Compound; Space group; Case; Theory; Remark; Result
MoSi2; I4/mmm; Sn on Si's site, rich limits set by the pure elements or spontaneous vacancies, ignoring other compounds; RPBE on r²SCAN geometries; "not checked against measurements; may not be converged with the cell's size"; "Sn impurity formation energy in the Mo-rich limit, referenced to bulk Sn 1.36 eV; Sn impurity formation energy in the Si-rich limit, referenced to bulk Sn 2.05 eV"
Rh; Fm-3m; Cl bound to a monovacancy, Cl coordinated by 12 Rh, vacancy formation energy included, Cl referenced to gas-phase Cl2; r²SCAN+rVV10 on rescaled r²SCAN geometries; not checked against measurements; "energy of solution ΔE_sol (ZPE not included) 2.64 eV; zero-point-corrected dissolution energy (zero-point term from r²SCAN) 2.64 eV"
organosilica glass (SiCOH) with equimolar CH3 and Si (model composition Si22C22O33H66); -; one Ne atom, most stable site in a single supercell, center 2.6 Å from the nearest unperturbed host atom, shortest guest–host distance d(Ne–H) = 2.62 Å; rev-vdW-DF2 on r²SCAN+rVV10 geometries; "not checked against measurements; the glass is a bond-switching model"; incorporation energy E_inc (free-gas reference, negative means bound) -0.10 eV
interstitial Ru in amorphous La2O3; -; +4 charge state, Fermi level at the middle of the gap, averaged over supercells using the most stable site in each; PBEsol on r²SCAN geometries; "not checked against measurements; a learned potential made the glass; the glass settled further in some cells"; "heat of solution relative to bulk Ru 2.68 eV; solution energy referenced to the isolated Ru atom -5.09 eV"
an extra Al atom in hydrogenated amorphous carbon (a-C:H) with 36% H; -; charge 0, mean over cells' lowest sites; r²SCAN+rVV10 on r²SCAN geometries; "not checked against measurements; the glass is a bond-switching model; the glass settled further in some cells; an electronic state is unsure"; "heat of solution relative to bulk Al 1.26 eV; solution energy referenced to the isolated Al atom -2.48 eV"
interstitial Na in amorphous La2Si2O7; -; +1 charge state, Fermi level at the middle of the gap, averaged over supercells using the most stable site in each; HSE06 on r²SCAN geometries; "not checked against measurements; a learned potential made the glass"; solution energy referenced to the isolated Na atom -2.86 eV
SiO2 in a low-density amorphous state; -; one NH3 molecule, most stable site in a single supercell, center 2.32 Å from the nearest unperturbed host atom, shortest guest–host distance d(H–O) = 1.94 Å; rev-vdW-DF2 on r²SCAN+rVV10 geometries; "not checked against measurements; the glass is a bond-switching model"; incorporation energy E_inc (free-gas reference, negative means bound) -0.62 eV
ZrN; Fm-3m; Cu atom occupying a N lattice site; RPBE on r²SCAN geometries; not checked against measurements; E_sol(Cu) vs. bulk Cu and N2 5.07 eV